Computed values

Crystal; Space group; Functional; Formation enthalpy [eV/atom]
Sc4Cu3In; R-3m; r²SCAN; -0.3
intermetallic Sc2AgSn; P4/mmm; r²SCAN; -0.5
intermetallic Ca2Mg3Pt2Sn; Cm; r²SCAN; -0.8
Mn13FeSi2O22; P-3m1; r2SCAN+U; -2.2